Rb2Ba4Ti2O9 (space group I4/m) was studied in r²SCAN, where its average volume per atom equals 19.1 Å3/atom.
Within r²SCAN, NaAg2Mg2Ga3S8(120) (space group P2) is found to have a γ_surf of 0.55 J m⁻².
ScGa3O6 (space group Pna2_1) was studied in r²SCAN, where its shear modulus μ equals 55 GPa and its Young's modulus of elasticity equals 147 GPa.
Within r²SCAN, Ni5Pt4 (space group C2/m) is found to have a density ρ of 15.18 g/cc, a formation energy ΔEcp relative to the most competing phases of 34 meV atom⁻¹, an atomization energy per atom of 5.20 eV atom⁻¹ and a total density of states (TDOS) at EF of 0.71 per eV per atom.
Ta2Re2C2N (space group P6_3/mmc) was studied in r²SCAN, where its ΔHf equals -0.52 eV atom⁻¹.
Ta2AlC MAX phase (space group P6_3/mmc) was studied in r²SCAN, where its density ρ equals 11.67 g/cc, its formation energy ΔEcp relative to the most competing phases equals 5 meV atom⁻¹, its atomization energy per atom equals 7.37 eV atom⁻¹ and its total density of states (TDOS) at EF equals 0.31 per eV per atom. In the lab, it shows a density of 11.82 g/cm³ (theoretical density from lattice parameters).
Fe3As (space group Pm-3n) was studied in r²SCAN, where its average volume per atom equals 12.4 Å3/atom.
Zn5Te4Se (space group C2) was studied in HSE, where its theoretical min. direct gap equals 2.14 eV.
Cs2Zn2ZrSe4S (space group C2/m) was studied in r²SCAN, where its total magnetic moment per atom equals 0.00 μB per atom.
Within r²SCAN+rVV10, K3Na3Bi7Te14(11-23) (space group R-3) is found to have a γ_surf of 0.34 J m⁻².
RbKSn2O3 (space group P2_13) was studied in r²SCAN+rVV10, where its average volume per atom equals 21.5 Å3/atom.
K3TaTe4 (space group I-43m) was studied in r²SCAN+rVV10, where its density ρ equals 4.44 g/cc, its formation energy ΔEcp relative to the most competing phases equals 19 meV atom⁻¹ and its atomization energy per atom equals 3.56 eV atom⁻¹.